Calculated properties

amorphous SiO₂ with 4.1 F atoms/nm², intact adsorbed AlMe2Cl, surface coverage 0.69 nm⁻² by r²SCAN on r²SCAN+rVV10 geometries (remark: one small patch, and a learned potential made the glass; the surface is metastable, as it has a lower form; at best metastable, as a reacted form is lower) -> shift of the vacuum level by the adsorbate (relative to the adsorbate-free surface) 0.05 eV
hydroxylated (-111) surface of monoclinic HfO₂ (2.3 terminal OH/nm², 2.3 bridging OH/nm², 2.3 H₂O/nm²), reacted acetylacetone (enol) (split into C5H7O2 (on Hf) and H (on O)), surface coverage 0.76 nm⁻² by r²SCAN on r²SCAN+rVV10 geometries (remark: other products may be lower) -> shift of the vacuum level by the adsorbate (relative to the adsorbate-free surface) -0.52 eV